Simulation summary

| Compound | Symmetry | System | Functional | Lowest optical phonon at the zone centre (negative if imaginary) [cm⁻¹] |
|---|---|---|---|---|
| La2LuNi9 | R-3m | - | SevenNet-0 (machine-learned potential) | 59.10 |
| F<sub>4</sub>Np | I4<sub>1</sub>/amd, no. 141 | - | GGA-PBEsol | -61.95 |
| C<sub>12</sub>O<sub>12</sub>Ru<sub>4</sub>S<sub>4</sub> | I-43m, no. 217 | 1.5 GPa | rVV10 | 75.15 |
| Ti3Ni4 | I4/mmm | - | PET-OMat-S (machine-learned potential) | 101.4 |